DFT results

PdNi2AgIn2 (Cmmm) by hybrid DFT (HSE06) (remark: without LO-TO splitting) => highest optical phonon frequency at Γ 239 cm-1
MgCd3Hg2S6 (P3m1) by SevenNet-l3i5+D3(BJ) (machine-learned potential) (remark: without LO-TO splitting) => highest optical phonon frequency at Γ 344 cm-1
KLiCu2Br4 (I222), ε_[010] = +0.5%, uniaxial by hybrid DFT (HSE06) (remark: without LO-TO splitting) => highest optical phonon frequency at Γ 300 cm-1
RbNa2BiBr6 (R3) by DFT (r2SCAN) (remark: without LO-TO splitting) => highest optical phonon frequency at Γ 167 cm-1
CrZnSn2O6 (R3) by DFT (r2SCAN) (remark: without LO-TO splitting) => highest optical phonon frequency at Γ 544 cm-1
Co3PtN (Pm-3m), +2% biaxial strain in the (001) plane, other dimensions held by hybrid DFT (HSE06) (remark: without LO-TO splitting) => highest optical phonon frequency at Γ 679 cm-1
Zr2As (I4/mmm) by hybrid DFT (HSE06) (remark: without LO-TO splitting) => highest optical phonon frequency at Γ 297 cm-1
MgTiIrIn (F-43m) by DFT (PBEsol) (remark: without LO-TO splitting) => highest optical phonon frequency at Γ 312 cm-1